Calculations on K2SiS4 in C2/m with r2SCAN+rVV10 yield an electron effective mass m* of 1.40 m_0.
With DFT (r2SCAN), we obtain for ScPt6Cu in P4/mmm an elastic modulus c11 of 309 GPa, an elastic modulus c12 of 189 GPa, an elastic modulus c13 of 188 GPa, an elastic modulus c33 of 315 GPa, an elastic modulus c44 of 108 GPa and an elastic modulus c66 of 105 GPa.